1. PtNiGe2 [Pmc21], (010) surface, 6.1 Å film: DFT-PBE work function Φ 4.7 eV
2. vanadium(III) oxybromide, chlorine dopant on an oxygen site in a sheet, x_Cl = 25%: rev-vdW-DF2 (remark: doubtful) work function Φ 5.1 eV
3. NiSi2 [I4/mcm], (100) surface, 8.2 Å film: DFT-r2SCAN work function Φ 5.0 eV; vs experimental value: NiSi2 (Fm-3m): work function = 5.03 eV
4. B31 nickel monosilicide, (100) face, film 13.0 angstroms in thickness: DFT-PBE work function Φ 4.9 eV; vs experimental value: NiSi (Pnma): work function = 4.84 eV
5. Pd, (001) film, about 10 Å thick, with Ir for the outermost Pd: DFT-PBEsol work function Φ 5.8 eV
6. MoWC<sub>2</sub> [P-3m1, #164], (10-10) face, film 7.6 angstroms in thickness: DFT-PBEsol work function Φ 4.8 eV
7. W<sub>3</sub>TiTe<sub>6</sub>S<sub>2</sub>, isolated sheet: WC (remark: doubtful) work function Φ 4.8 eV
8. ZnSiCS [R3m], sheet, 1 layer: DFT (LDA) (remark: doubtful) work function Φ 4.4 eV
9. Mo<sub>3</sub>Nb<sub>2</sub> [I4/mmm, #139], (110) face, film 9.0 angstroms in thickness: DFT-PBEsol work function Φ 4.5 eV
10. CrAu3 [Pm-3m], (111) surface, 4.7 Å film: DFT-PBEsol work function Φ 5.1 eV
11. BiSbSeTe2, neutral Sb vacancy (next to 6 Te) in a sheet, 20-atom cell: SCAN (remark: doubtful) work function Φ 5.1 eV
12. YCBr, isolated sheet: DFT-PBE work function Φ 4.5 eV
13. orthorhombic nickel germanide [Pnma, #62], (010) face, film 8.6 angstroms in thickness: DFT-r2SCAN work function Φ 4.7 eV
14. RhGe, (001) film, about 10 Å thick, with As for the outermost Ge: PBEsol+SOC work function Φ 4.9 eV
15. MoSi2, (001) film, about 8 Å thick, with As for the outermost Si: DFT (LDA) work function Φ 4.9 eV
16. CoTiZrSi<sub>2</sub> [I-4m2, #119], (100) face, film 3.8 angstroms in thickness: DFT-r2SCAN (remark: doubtful) work function Φ 3.6 eV
17. tellurium, slab cut parallel to the (10-11) plane, thickness t ≈ 15 Å: DFT-PBE work function Φ 5.0 eV
18. chalcopyrite zinc tin antimonide, (110) face, film 6.6 angstroms in thickness: DFT (LDA) work function Φ 4.9 eV
19. zirconium nitride [P6<sub>3</sub>/mmc, #194], (10-10) face, film 11.0 angstroms in thickness: DFT-PBE work function Φ 2.6 eV; vs experimental value: ZrN (Fm-3m): work function = 3.9 eV
20. Al<sub>3</sub>NiPtTi [Amm2, #38], (010) face, film 5.8 angstroms in thickness: DFT-PBEsol work function Φ 4.5 eV
21. LiCrSSe [R3m], (11-20) surface, 3.6 Å film: DFT-r2SCAN work function Φ 5.0 eV
22. CrP [P63/mmc], (11-20) surface, 7.6 Å film: DFT (LDA) (remark: doubtful) work function Φ 4.9 eV
23. CrB-type niobium monoboride [Cmcm, #63], (001) face, film 6.3 angstroms in thickness: DFT-PBEsol work function Φ 3.6 eV; vs experimental value: NbB (Cmcm): work function = 3.61 eV (298 K)
24. ZrHfCN [R3m, #160], (11-20) face, film 6.5 angstroms in thickness: DFT-PBE work function Φ 3.4 eV
25. Ni<sub>2</sub>Ti<sub>2</sub>GeSi [P2<sub>1</sub>/m, #11], (010) face, film 3.7 angstroms in thickness: DFT-r2SCAN work function Φ 4.5 eV
26. C54 titanium disilicide [Fddd, #70], (001) face, film 8.5 angstroms in thickness: DFT-r2SCAN work function Φ 3.6 eV; vs experimental value: TiSi2 (Fddd): work function = 3.95 eV
27. L21 GaMnCo<sub>2</sub>, (110) face, film 6.0 angstroms in thickness: DFT-PBEsol work function Φ 4.8 eV
28. Ni<sub>2</sub>Al<sub>3</sub> [R-3m, #166], (10-11) face, film 9.5 angstroms in thickness: AM05 work function Φ 4.1 eV
29. calcium copper oxychloride [I4/mmm, #139], (100) face, film 9.6 angstroms in thickness: DFT-r2SCAN work function Φ 4.5 eV
30. 1T-titanium diselenide, isolated sheet, 4 monolayers: DFT-PBEsol work function Φ 5.4 eV
31. iron [Fm-3m, #225], (111) face, film 3.9 angstroms in thickness: DFT-r2SCAN (remark: doubtful) work function Φ 5.2 eV; vs experimental value: Fe (Im-3m): work function = 4.3 eV (single crystal, (111) face)
32. Mo3Al [Immm], (010) surface, 8.8 Å film: DFT-PBE work function Φ 4.7 eV